crystal; space group; case; theory; remark; result
CrAlF6; R-3; (11-20) surface, 9.9 Å film; r2SCAN+rVV10; -; electron affinity (EA) 6.3 eV
tetragonal TiIr2Co3Al2; P-4m2; neutral cobalt monovacancy (8-fold site), 32-site supercell; GGA-PBEsol; -; "density of states N(E) averaged over approximately EF ± 0.4 eV 0.658 states/eV per atom; spin polarisation near the Fermi level -37.45 %; total magnetic moment per cell 10.33 μ_B; maximum local spin moment 1.619 μ_B"
trigonal lead borophosphate; P3121; neutral lithium at an interstitial site, 24-site supercell; AM05; -; "total magnetic moment per cell 1 μ_B; maximum local spin moment 0.063 μ_B"
hexagonal MgScAu; P-62m; silver at the gold position (next to 3 Mg and 6 Sc), sublattice concentration 1/9; r²SCAN; -; "unit-cell edge length a 7.399 Å; c-axis length 3.825 Å; average of the 9 shortest interatomic distances from the doping site 2.933 Å; atomic volume change ΔΩ/Ω0 0.428 %"
tetragonal Au4Cu; I4/mmm; (101) surface plane, 11.3 Å thin film; GGA-PBEsol; -; density of states N(E) averaged over approximately EF ± 0.2 eV 0.303 states/eV per atom
cubic TiAuCuIn; F-43m; (110) surface plane, 9.0 Å thin film; GGA-PBEsol; -; density of states N(E) averaged over approximately EF ± 0.2 eV 0.620 states/eV per atom
CoNi5S8; I-4m2; neutral Ni vacancy (4-fold site), 28-atom cell; vdW-DF2; -; density of states N(E) averaged over approximately EF ± 0.4 eV 0.570 states/eV per atom
CdZn2SeTe2; I-4m2; (100) surface, 4.3 Å film; PBEsol+D3; -; electron affinity (EA) 3.2 eV
trigonal ScAgSe2; P-3m1; (10-10) surface plane, 10.0 Å thin film; LAK; doubtful: it includes the strain energy of another functional's geometry; surface formation energy 0.5 J/m2
trigonal Hf2Zr3N4; P-3m1; (10-10) surface plane, 11.1 Å thin film; BEEF-vdW; -; work function 3.8 eV
Ba3Ti2S7; I4/mmm; Cl substituting for S (site 3 of 3), 1 in 14; HSE; -; "calculated largest spacing between adjacent energy levels near the Fermi level 0.370 eV; calculated E_gap (HOMO-LUMO) 0.000 eV"
orthorhombic Hg2Zn3S5; Imm2; (100) surface plane, 3.9 Å thin film; r2SCAN+rVV10; -; electron affinity (EA) 3.8 eV
2H-YCuO2; -; (11-20) surface plane, 7.0 Å thin film; r2SCAN+D3(BJ); doubtful: it includes the strain energy of another functional's geometry; surface formation energy 1.2 J/m2
Pt2Ge; P31m; Nb substituting for Pt (11-fold site), 1 in 18; BEEF-vdW; doubtful: it includes the strain energy of another functional's geometry; substitution energy 0.2 eV
hexagonal Cr5Ge3C; P63/mcm; molybdenum at the chromium position (8-fold site), sublattice concentration 1/20; SCAN+rVV10; -; "density of states N(E) averaged over approximately EF ± 0.4 eV 0.644 states/eV per atom; spin polarisation near the Fermi level 13.06 %; total magnetic moment per cell 25.08 μ_B; maximum local spin moment 2.177 μ_B"
orthorhombic Ni5Al3; Cmmm; -; PET-OMat-S (machine-learned potential); -; E_f -0.6 eV per atom